{"formula": "gallium(III) arsenide", "case": "Be_Ga-Se_As", "xc": "hybrid DFT (HSE06)", "pairing energy (> 0 is attractive) for Fermi level at the valence band maximum [eV]": 0.44, "pairing energy (> 0 is attractive) for Fermi level in the middle of the gap [eV]": 0.44, "pairing energy (> 0 is attractive) for Fermi level at the conduction band minimum [eV]": 0.44, "pairing energy (> 0 is attractive) for neutral defects [eV]": 1.79}